First-principles data

| Crystal | Case | Theory | Remark | ¹⁷O quadrupolar coupling constant C_Q [MHz] |
|---|---|---|---|---|
| amorphous InGaZnO4 of low density (4.75 g/cm³) | O atom (bonded to 2 In and 1 Ga at 1.83 to 2.25 Å), defect-free, quenched sample 5 | LAK on r²SCAN geometries | such values missed their lab check; a learned potential made the glass | -3.53 |